compound; space group; case; functional; adsorption energy of O by r2SCAN [eV]; adsorption energy of OOH by r2SCAN [eV]; adsorption energy of O less that of OOH by r2SCAN [eV]
triclinic Pt4AgGe; P-1, No. 2; (001) surface; r²SCAN; 2.21; 4.08; -1.87